DFT results

1. WVS2Se2 (P3m1), -1% biaxial strain in the (0001) plane: PBE+D3(BJ) strain perpendicular to the (0001) plane 0.382 %
2. L12 Fe3Ni (Pm-3m): MACE-MPA-0 (machine-learned potential) (remark: doubtful: the cell is unstable against strain in DFT) compression modulus 131 GPa
3. TaMnNiAl (F-43m, cubic), lattice parameters set to TaMnIrAl values: GGA-PBE magnetic moment per atom 0.00 μ_B/atom
4. orthorhombic TaNi3, uniaxial strain ∥ [001]: +1.5%: GGA-PBEsol N(E) within ~0.2 eV of EF 0.629 states/eV per atom
5. Ti4AlC2Sn (P-6m2, hexagonal): GGA-PBE N(E) within ~0.2 eV of EF 0.365 states/eV per atom
6. Fe3CoB2 (Fmm2, orthorhombic): MACE-MPA-0 (machine-learned potential) mean atomic volume 8.9 Å³ per atom
7. Ta2Ru2NiCo3 (C2/m, monoclinic): MACE-MPA-0 (machine-learned potential) lowest optical phonon frequency at Γ (imaginary shown as negative) 47.93 1/cm
8. WMoN (Imma, orthorhombic), applied [100]–[001] shear of +3%: GGA-PBEsol N(E) within ~0.2 eV of EF 0.500 states/eV per atom, strain energy Es 4.588 meV atom⁻¹, shearing stress 4.079 GPa